First-principles data

According to r2SCAN+rVV10, Ba2MnPaS5 (Cmc21) has a magnitude of the spin contribution to the manganese magnetic moment in the presence of SOC of 4.05 Bohr magnetons and a magnitude of the spin contribution to the protactinium magnetic moment in the presence of SOC of 0.81 Bohr magnetons.

According to r2SCAN, trigonal Ta3WCr8 (P3m1, trigonal) has a spectral reflectance R(λ) at 450 nm of 64 %, a spectral reflectance R(λ) at 550 nm of 61 %, a spectral reflectance R(λ) at 633 nm of 60 % and a spectral reflectance R(λ) at 650 nm of 59 %.

According to r2SCAN, orthorhombic Pt4Zn4Ga3 (Immm, orthorhombic) has a real part of the relative permittivity at 633 nm of -5.1 and an Im(ε) at 633 nm of 11.

At the r2SCAN+rVV10 level, LaBiOSe2 (P4/nmm) shows a ⟨V_Bader⟩(La) of 19.9 Å^3, a ⟨V_Bader⟩(Bi) of 24.5 Å^3, a ⟨V_Bader⟩(O) of 13.1 Å^3 and a ⟨V_Bader⟩(Se) of 33.4 Å^3.

At the r2SCAN+rVV10 level, tetragonal CaInSe2 (P4/mmm, tetragonal) shows an In 5s orbital occupancy per atom of 1.4, an EF-referenced center of mass of the occupied In 5s partial DOS of -4.76 eV, an In 5p orbital occupancy per atom of 1.5, a Se 4p orbital occupancy per atom of 4.9 and an EF-referenced center of mass of the occupied Se 4p partial DOS of -3.39 eV.

At the r2SCAN level, PdBe12 (I4/mmm) shows a ⟨ε2^inter⟩ (800–2500 nm) of 28.

According to HSE06, monoclinic Ba3ZnIrO6 (C2/c, monoclinic) has a computed energy band gap of 1.35 eV.

At the r2SCAN+U level, SrFe3O(PO4)3 (P21/m) shows an avg. Bader charge (Sr) of 1.70 e, an avg. Bader charge (Fe) of 2.01 e, an avg. Bader charge (P) of 3.89 e and an avg. Bader charge (O) of -1.49 e.

At the r2SCAN shifted to the HSE06 gap level, hexagonal lanthanum(III) oxide (P-3m1, trigonal) shows a direct absorption onset at α = 1 μm⁻¹ of 5.63 eV, a computed blueshift of the absorption onset from the bandgap of 0.34 eV, a direct absorption onset at α = 10 μm⁻¹ of 5.76 eV, a direct contribution to the absorption coefficient at 589 nm of 0.00 per μm and an ideal solar cell efficiency η (thickness L = 0.5 μm, direct absorption) of 0.0 %.

At the r2SCAN level, monoclinic Zr3C2N (C2/c, monoclinic) shows a C_abs/V of a small sphere in water (400–700 nm) of 13 μm²/μm³ and a C_abs/V of a small sphere in water (700–1350 nm) of 16 μm²/μm³.

At the r2SCAN+rVV10 shifted to the HSE06 gap level, monoclinic ZrBr4 (zirconium(IV) bromide) (P2/c, monoclinic) shows a static refractive index n(0) of 2.07, an optical permittivity ε_opt of 4.27, an index of refraction n for 589 nm light of 2.16, a Δn(λ → ∞) of 0.098, a birefringence Δn at 589 nm of 0.122 and an Abbe number (νd) of 15.

At the r2SCAN level, rhombohedral Zr2MnFe3 (R-3m, rhombohedral) shows a Zr 4d contribution to N(EF) in states per eV per Zr atom of 0.26, a Mn 3d contribution to N(EF) in states per eV per Mn atom of 0.22 and a Fe 3d contribution to N(EF) in states per eV per Fe atom of 0.25.